CaUF6 [P-6] | r²SCAN | V/N 14.3 Å^3/atom
NbReB [Pmma] | r²SCAN | formation energy from the elements -0.58 eV/atom
monoclinic Sr3Al2P4 [C2/c] | r²SCAN | V/N 24.9 Å^3/atom
tetragonal ReNF [I4/m] | PBE | mass per unit volume 8.79 g/cc | decomposition energy ΔE_d (compound minus competing phases) 310 meV per atom | cohesive energy 5.31 eV/atom | DOS at E_F 0.14 per eV per atom
Li5NS [I41md] | r²SCAN+rVV10 | mass per unit volume 1.81 g/cc | decomposition energy ΔE_d (compound minus competing phases) 81 meV per atom | cohesive energy 3.11 eV/atom
Tl2Cu2SnS4 [Ibam] | r²SCAN | net magnetic moment μ 0.00 μ_B/atom
TaV2ReB8 [P6/mmm] | r²SCAN | net magnetic moment μ 0.00 μ_B/atom
rhombohedral RbCrO2 [R-3m] | r²SCAN+U | formation energy from the elements -2.01 eV/atom
monoclinic LiLu3O5 [C2] | DD-r²SCANH with spin-orbit coupling | computed energy gap 7.08 eV
BaLu2Te4 [C2/m] | r²SCAN+rVV10 | mass per unit volume 6.35 g/cc | cohesive energy 4.76 eV/atom
LiBiO3 [Pnna] | r²SCAN | V/N 12.2 Å^3/atom
monoclinic Al2NbO5F [C2/m] | HSE06 | computed energy gap 4.88 eV
body-centered cubic Ag3PO4 | PBE | computed energy gap 0.16 eV
hexagonal Ba2PdCu3 [P6/mmm] | r²SCAN | mass per unit volume 6.39 g/cc | decomposition energy ΔE_d (compound minus competing phases) 58 meV per atom | cohesive energy 3.48 eV/atom | DOS at E_F 0.38 per eV per atom
monoclinic LiAsTeSe [Cm] | HSE06 | computed energy gap 0.44 eV
monoclinic Sn2P2S6 [C2/m] | HSE06 | computed smallest direct band-gap energy E_g,dir 3.07 eV